Formula  Symmetry  Method  Remark  Result
TaNb5C6  C2/m  r²SCAN  100% if the elements aren't told apart  percentage area of the main crystallographic form in the equilibrium habit 67 %
Y2ScIn  Cmcm  r²SCAN  50% if the elements aren't told apart  percentage area of the main crystallographic form in the equilibrium habit 34 %
Zr4CN3  Cmmm  r²SCAN  99% if the elements aren't told apart  percentage area of the main crystallographic form in the equilibrium habit 65.4 %
SrAc5Se8  #82  r2SCAN+rVV10  61% if the elements aren't told apart  percentage area of the main crystallographic form in the equilibrium habit 29 %
Li4F3  P4/mmm  r²SCAN  -  percentage area of the main crystallographic form in the equilibrium habit 63 %; particle flatness (Wulff model) 1.47; particle elongation (Gibbs–Wulff construction) 1; particle sphericity from the Wulff construction 0.838
NaHf4N5  #87  r²SCAN  100% if the elements aren't told apart  percentage area of the main crystallographic form in the equilibrium habit 64.1 %
FeCo6  #12  r²SCAN  74% if the elements aren't told apart  percentage area of the main crystallographic form in the equilibrium habit 26.2 %
GdNi4Al  Cmmm  r²SCAN  36% if the elements aren't told apart  percentage area of the main crystallographic form in the equilibrium habit 25 %
Mg2ZnS3  #9  r2SCAN+rVV10  -  percentage area of the main crystallographic form in the equilibrium habit 33 %; particle sphericity from the Wulff construction 0.904
Ta3GaSi  Cmmm  r²SCAN  50% if the elements aren't told apart  percentage area of the main crystallographic form in the equilibrium habit 28.5 %
Sc6Sb5Se  #12  r2SCAN+rVV10  100% if the elements aren't told apart  percentage area of the main crystallographic form in the equilibrium habit 67 %
La4SnBi2  I-42d  r2SCAN+rVV10  30% if the elements aren't told apart  percentage area of the main crystallographic form in the equilibrium habit 18 %
Ba3IrO6  #12  r²SCAN  -  percentage area of the main crystallographic form in the equilibrium habit 33 %; formation energy at a particle size of 5 nm -2.115 eV/atom
TiTa3Nb3  #11  r²SCAN  60% if the elements aren't told apart  percentage area of the main crystallographic form in the equilibrium habit 22.3 %
Y2TiN3  #71  r²SCAN  96% if the elements aren't told apart  percentage area of the main crystallographic form in the equilibrium habit 62 %
MgZr2N3  #62  r²SCAN  88% if the elements aren't told apart  percentage area of the main crystallographic form in the equilibrium habit 54 %
MgRh3In3  #166  r2SCAN+rVV10  73% if the elements aren't told apart  percentage area of the main crystallographic form in the equilibrium habit 41 %
Sc6SbSe5  C2/m  r2SCAN+rVV10  100% if the elements aren't told apart  percentage area of the main crystallographic form in the equilibrium habit 65 %
Fe2Co5  #12  r²SCAN  69% if the elements aren't told apart  percentage area of the main crystallographic form in the equilibrium habit 23 %
Er5P4Se  #71  r²SCAN  96% if the elements aren't told apart  percentage area of the main crystallographic form in the equilibrium habit 61 %
Sc4SbTe3  I4/mmm  r2SCAN+rVV10  89% if the elements aren't told apart  percentage area of the main crystallographic form in the equilibrium habit 60 %
Hf3TaGa2  #42  r²SCAN  60% if the elements aren't told apart  percentage area of the main crystallographic form in the equilibrium habit 33 %
Lu2SI2  #166  r²SCAN  -  percentage area of the main crystallographic form in the equilibrium habit 89 %; particle elongation (Gibbs–Wulff construction) 1
Sr3GdAl8  #160  r2SCAN+rVV10  58% if the elements aren't told apart  percentage area of the main crystallographic form in the equilibrium habit 27 %